We ran HISS on H at an interstitial site in amorphous In-Ga-Zn oxide (In:Ga:Zn = 5:1:3 at. ratio) (168-atom model no. 6, EF = E_CBM, chemical potential from ½H2) (remark: a learned potential made the glass; not checked against measurements) and found that its defect formation energy at the lowest-energy site, q = +1 is -1.05 eV, its minimum E_form over sites (q = -1, non-hydride structures omitted at q = -1) is 0.71 eV and its formation energy of a hydroxyl with two nearby trapped electrons at the most stable site in charge state -1 is -0.03 eV.
When an O vacancy in amorphous InGaZnO4 of low density (4.75 g/cm³) (168-atom sample no. 6, Fermi level at the conduction band minimum, against ½O2) is calculated with HSE06 (remark: a learned potential made the glass; not checked against measurements), the defect formation energy at the lowest-energy site, q = +2 is 2.87 eV and the defect formation energy at the lowest-energy site, q = 0 is 2.45 eV.
When H at an interstitial site in amorphous In-Ga-Zn oxide (In:Ga:Zn = 2:1:3 at. ratio) (162-atom model no. 3, EF = E_CBM, chemical potential from ½H2) is calculated with HSE06 (relaxed in HSE06) (remark: a learned potential made the glass; not checked against measurements), the defect formation energy at the lowest-energy site, q = +1 is -1.01 eV and the minimum E_form over sites (q = -1, non-hydride structures omitted at q = -1) is 0.62 eV.
When V_O defect in amorphous In-Ga oxide, In/Ga = 2/1 (180-atom model no. 6, EF = E_CBM, chemical potential from ½O2) is calculated with HSE06 (remark: a learned potential made the glass; not checked against measurements), the defect formation energy at the lowest-energy site, q = 0 is 2.33 eV.
We ran HSE06 on interstitial H in amorphous In-Ga-Zn oxide (In:Ga:Zn = 1:1:4) (156-atom sample no. 4, Fermi level at the conduction band minimum, against ½H2) (remark: a learned potential made the glass; not checked against measurements) and found that its defect formation energy at the lowest-energy site, q = +1 is -0.85 eV and its minimum E_form over sites (q = -1, non-hydride structures omitted at q = -1) is 0.15 eV.
We ran r2SCAN on missing oxygen atom in amorphous In-Ga-Zn oxide with In, Ga and Zn in the atomic ratio 10:1:1 (177-atom model no. 4, EF = E_CBM, chemical potential from ½O2) (remark: a learned potential made the glass; not checked against measurements) and found that its defect formation energy at the lowest-energy site, q = +2 is 0.99 eV.
When H_i defect in amorphous In-Zn oxide, cation ratio In:Zn = 1:3 (153-atom model no. 3, EF = E_CBM, chemical potential from ½H2) is calculated with HSE06 (relaxed in HSE06) (remark: a learned potential made the glass; not checked against measurements; the trap may ionise in a larger cell), the formation energy of a hydroxyl with two nearby trapped electrons at the most stable site in charge state -1 is 0.78 eV.
When H_i defect in amorphous In-Ga oxide, cation ratio In:Ga = 1:5 (180-atom model no. 4, EF = E_CBM, chemical potential from ½H2) is calculated with HSE06 (remark: a learned potential made the glass; not checked against measurements; includes a lasting rearrangement of the glass), the formation energy of a hydroxyl with two nearby trapped electrons at the most stable site in charge state -1 is -0.18 eV.
When interstitial H in amorphous Ga-Zn oxide (Ga:Zn = 1:1) (162-atom sample no. 3, Fermi level at the conduction band minimum, against ½H2) is calculated with HISS (remark: a learned potential made the glass; not checked against measurements), the defect formation energy at the lowest-energy site, q = +1 is -0.22 eV and the minimum E_form over sites (q = -1, non-hydride structures omitted at q = -1) is -0.84 eV.
When H at an interstitial site in amorphous In-Ga-Zn oxide (In:Ga:Zn = 5:1:6 at. ratio) (162-atom model no. 3, EF = E_CBM, chemical potential from ½H2) is calculated with r2SCAN (remark: a learned potential made the glass; not checked against measurements; includes a lasting rearrangement of the glass), the formation energy of a hydroxyl with two nearby trapped electrons at the most stable site in charge state -1 is 0.07 eV.
We ran HISS on an O vacancy in amorphous In-Ga oxide (In:Ga = 1:2) (mean over samples, Fermi level at the conduction band minimum, against ½O2) (remark: a learned potential made the glass; not checked against measurements) and found that its defect formation energy at the lowest-energy site, q = +2 is 3.16 eV and its defect formation energy at the lowest-energy site, q = 0 is 2.90 eV.
When H_i defect in amorphous In-Ga oxide, cation ratio In:Ga = 1:1 (180-atom model no. 6, EF = E_CBM, chemical potential from ½H2) is calculated with HSE06 (remark: a learned potential made the glass; not checked against measurements; includes a lasting rearrangement of the glass), the formation energy of a hydroxyl with two nearby trapped electrons at the most stable site in charge state -1 is 0.38 eV.
When V_O defect in amorphous In-Zn oxide, In/Zn = 1/1 (162-atom model no. 3, EF = E_CBM, chemical potential from ½O2) is calculated with r2SCAN (remark: a learned potential made the glass; not checked against measurements; the neutral vacancy may ionise in a larger cell), the defect formation energy at the lowest-energy site, q = 0 is 2.77 eV.
We ran HISS on missing oxygen atom in amorphous In-Ga-Zn oxide with In, Ga and Zn in the atomic ratio 3:1:1 (168-atom model no. 8, EF = E_CBM, chemical potential from ½O2) (remark: a learned potential made the glass; not checked against measurements) and found that its defect formation energy at the lowest-energy site, q = +2 is 2.02 eV and its defect formation energy at the lowest-energy site, q = 0 is 2.93 eV.
When H at an interstitial site in amorphous In-Ga-Zn oxide (In:Ga:Zn = 2:2:1 at. ratio) (168-atom model no. 4, EF = E_CBM, chemical potential from ½H2) is calculated with DD-PBE0 (remark: a learned potential made the glass; not checked against measurements; includes a lasting rearrangement of the glass), the formation energy of a hydroxyl with two nearby trapped electrons at the most stable site in charge state -1 is -1.12 eV.
When V_O defect in amorphous Ga-Zn oxide, Ga/Zn = 1/5 (150-atom model no. 3, EF = E_CBM, chemical potential from ½O2) is calculated with DD-PBE0 (remark: a learned potential made the glass; not checked against measurements), the defect formation energy at the lowest-energy site, q = +2 is 4.02 eV and the defect formation energy at the lowest-energy site, q = 0 is 2.54 eV.
When interstitial H in amorphous In-Ga-Zn oxide (In:Ga:Zn = 2:3:1) (174-atom sample no. 2, Fermi level at the conduction band minimum, against ½H2) is calculated with HSE06 (remark: a learned potential made the glass; not checked against measurements; includes a lasting rearrangement of the glass), the formation energy of a hydroxyl with two nearby trapped electrons at the most stable site in charge state -1 is -0.02 eV.
We ran HSE06 (relaxed in HSE06) on H at an interstitial site in amorphous In-Ga-Zn oxide (In:Ga:Zn = 3:1:2 at. ratio) (168-atom model no. 6, EF = E_CBM, chemical potential from ½H2) (remark: a learned potential made the glass; not checked against measurements; includes a lasting rearrangement of the glass) and found that its formation energy of a hydroxyl with two nearby trapped electrons at the most stable site in charge state -1 is 0.87 eV.
We ran r2SCAN on H_i defect in amorphous In-Zn oxide, cation ratio In:Zn = 5:1 (174-atom model no. 2, EF = E_CBM, chemical potential from ½H2) (remark: a learned potential made the glass; not checked against measurements; the trap may ionise in a larger cell) and found that its formation energy of a hydroxyl with two nearby trapped electrons at the most stable site in charge state -1 is 0.67 eV.
When interstitial H in amorphous In-Ga-Zn oxide (In:Ga:Zn = 1:3:6) (154-atom sample no. 8, Fermi level at the conduction band minimum, against ½H2) is calculated with r2SCAN (remark: a learned potential made the glass; not checked against measurements; includes a lasting rearrangement of the glass), the formation energy of a hydroxyl with two nearby trapped electrons at the most stable site in charge state -1 is 0.52 eV.
We ran DD-PBE0 on V_O defect in amorphous Ga-Zn oxide, Ga/Zn = 2/1 (168-atom model no. 5, EF = E_CBM, chemical potential from ½O2) (remark: a learned potential made the glass; not checked against measurements) and found that its defect formation energy at the lowest-energy site, q = +2 is 4.57 eV.
We ran HSE06 (relaxed in HSE06) on missing oxygen atom in amorphous In-Ga-Zn oxide with In, Ga and Zn in the atomic ratio 1:1:2 (162-atom model no. 3, EF = E_CBM, chemical potential from ½O2) (remark: a learned potential made the glass; not checked against measurements) and found that its defect formation energy at the lowest-energy site, q = +2 is 2.08 eV and its defect formation energy at the lowest-energy site, q = 0 is 2.47 eV.
When H at an interstitial site in amorphous In-Ga-Zn oxide (In:Ga:Zn = 1:4:1 at. ratio) (174-atom model no. 1, EF = E_CBM, chemical potential from ½H2) is calculated with DD-PBE0 (remark: a learned potential made the glass; not checked against measurements; includes a lasting rearrangement of the glass), the formation energy of a hydroxyl with two nearby trapped electrons at the most stable site in charge state -1 is -0.45 eV.
When H at an interstitial site in amorphous In-Ga-Zn oxide (In:Ga:Zn = 1:2:1 at. ratio) (171-atom model no. 4, EF = E_CBM, chemical potential from ½H2) is calculated with HSE06 (remark: a learned potential made the glass; not checked against measurements), the defect formation energy at the lowest-energy site, q = +1 is -1.12 eV and the minimum E_form over sites (q = -1, non-hydride structures omitted at q = -1) is 0.73 eV.